Computed values

DFT (PBEsol) predicts that Li4NbO4 (space group I4/m) (+1% biaxial strain in the (001) plane) has an ε_zz (z normal to the (001) plane) of -0.814 %. DFT-LDA gives Fe2Co5 (space group I4/mmm) (-1% biaxial strain in the (001) plane) (remark: doubtful) an ε_zz (z normal to the (001) plane) of 0.885 %. r²SCAN+D3(BJ) predicts that tetragonal HLiO (space group #129) (+1% biaxial strain in the (001) plane) has an ε_zz (z normal to the (001) plane) of -0.821 %. DFT (PBEsol) gives tetragonal Ru9Ta2W (space group #123) (-1% biaxial strain in the (001) plane) an ε_zz (z normal to the (001) plane) of 0.984 %. DFT (PBEsol) predicts that tetragonal ordered MgSn0.5Si0.5N2 (space group #82) (+1.5% biaxial strain in the (001) plane) has an ε_zz (z normal to the (001) plane) of -2.152 %. DFT (PBE) predicts that tetragonal Ge2LaMn2 (space group #139) (-1.5% biaxial strain in the (001) plane) has an ε_zz (z normal to the (001) plane) of 1.734 %. r2SCAN meta-GGA predicts that NbO2 (space group I41/amd) (-1% biaxial strain in the (001) plane) has an ε_zz (z normal to the (001) plane) of 0.343 %. DFT (PBEsol) gives tetragonal ordered ZnSe0.5S0.5 (space group #115) (+1% biaxial strain in the (001) plane) an ε_zz (z normal to the (001) plane) of -1.227 %. DFT (PBEsol) predicts that beta-MoGe2 (space group I4/mmm) (-0.5% biaxial strain in the (001) plane) has an ε_zz (z normal to the (001) plane) of 0.248 %. DFT (PBEsol) predicts that tetragonal Co4Fe5Ni (space group #123) (+0.5% biaxial strain in the (001) plane) has an ε_zz (z normal to the (001) plane) of -0.685 %. r2SCAN meta-GGA gives tetragonal AlO4P (space group #82) (+2% biaxial strain in the (001) plane) an ε_zz (z normal to the (001) plane) of -0.844 %. DFT (PBE) predicts that tetragonal GeHf5N8 (space group #82) (+2% biaxial strain in the (001) plane) has an ε_zz (z normal to the (001) plane) of -0.844 %. DFT (PBEsol) gives Ba8Sb4OH2 (space group I4/mmm) (+1.2% biaxial strain in the (001) plane) an ε_zz (z normal to the (001) plane) of -0.568 %. DFT (PBEsol) gives tetragonal B2Ga2InP5 (space group #119) (+0.5% biaxial strain in the (001) plane) an ε_zz (z normal to the (001) plane) of -0.317 %. DFT (PBE) predicts that tetragonal O9Pb3Ti2Zr (space group #99) (+1.5% biaxial strain in the (001) plane) has an ε_zz (z normal to the (001) plane) of -4.783 %. DFT (PBE) predicts that tetragonal ordered Hf0.5Zr1.5Au3In3 (space group #121) (-2.4% biaxial strain in the (001) plane) has an ε_zz (z normal to the (001) plane) of 3.026 %.